According to DFT (PBEsol), a (10-10) slab of Sc2AlN3 (t_film ≈ 8 Å, surface ∥ parent {211}_cubic) has an ionization energy of 3.72 eV.
At the MACE-MPA-0 (machine-learned potential) level, Hf4Sn2SiGeO16 [Pmmm] shows an energy of formation of -2.80 eV/atom.
According to DFT (PBEsol), double perovskite Ba2CoWO6 (remark: doubtful) has a density of states within about 0.4 eV of the Fermi level of 0.320 states/eV per atom and a spin polarisation near the Fermi level of -94.52 %.
According to r2SCAN meta-GGA, MoAl12 [Im-3, no. 204] has a density of states within about 0.4 eV of the Fermi level of 0.312 states/eV per atom.
According to PET-OMat-S (machine-learned potential), a neutral Te vacancy in HgZnTe2 [P-4m2] (32-atom cell, from the pure elements) has a defect formation energy of 1.60 eV.
According to DFT (PBEsol), In2NAs(100) surface [Pmn21, no. 31] (7.8 Å thick film) (remark: doubtful: it includes the strain energy of another functional's geometry) has a surface energy of 0.48 J/m2.
According to r2SCAN meta-GGA, a neutral Al-on-P antisite in Al2PAs [R-3m, no. 166] (supercell of 52 atoms) has a density of states within about 0.4 eV of the Fermi level of 0.262 states/eV per atom.
According to revPBE+D3(BJ), InGa2N3(100) surface [Cmc21, no. 36] (14.9 Å thick film) has a computed smallest direct gap of 1.276 eV.